First-principles data

La2Au3Zn4Al (P-4m2, #115); r²SCAN; 3d orbital population per Zn atom (occupied states) 10; occupied Zn 3d band centre relative to EF -7.48 eV; 3p orbital population per Al atom (occupied states) 2.9; occupied Al 3p band centre relative to EF -2.72 eV